Simulation summary

With PBEsol, we obtain for the band of the C-H stretch of CH3 bonded to two Rh (the lower in wavenumber of 2 such; one mode per cell) at the reacting site after the step OMe* → O* + CH3* (earlier: OMe is adsorbed alone) on bare Rh(111) (1.0 nm² cell) (remark: such values missed their lab check in r2SCAN+rVV10; the product may have lower forms) a harmonic vibrational frequency of 2305 cm-1.
With LC-ωPBE-D3(BJ)/SMD//B3LYP-D4, we obtain for Si-O bond breaking by H₃PO₄(aq) in SiO₂ modeled as a Si(OH)₃-OSi(OH)₃ cluster (1 M etchant, 4 more waters treated explicitly, associative channel, distinct from the lowest-lying path found) (remark: this method missed its lab check) an activation free energy at 25 °C (largest rise from the reactants or any earlier minimum) of 69.1 kJ mol⁻¹.
Calculations on the first transition state in the aqueous cleavage of the Si-F bond of Si(OH)3-F by acid hydrolysis with H3O⁺ (6 further explicit waters, etchant at 1 mol/L, associative path; at this point: Si-O forms) with ωB97M-V/SMD//B3LYP-D4 yield a Wiberg bond index (WBI) for the Si-F bond to the departing group of 0.56, a charge of the central Si in Knizia's intrinsic atomic orbital scheme of 1.96 e, an IAO atomic charge on the departing F atom of -0.62 e and a Wiberg bond index of the forming Si–O bond of 0.22.
Calculations on a pair made of a substitutional fluorine impurity at the oxygen site and a substitutional hafnium impurity at the silicon site in α-quartz SiO₂ (net spin moment: 0 μB for charge +1, 1 μB for charge 0, metastable defect configuration for charge 0) with HSE06 (remark: it has rearranged away from the named sites; one charge is never the lowest (negative U); from an extrapolated curve; such values missed their lab check) yield a reorganization energy in charge state 0, from the optimized geometry of charge state +1 of 1.76 eV.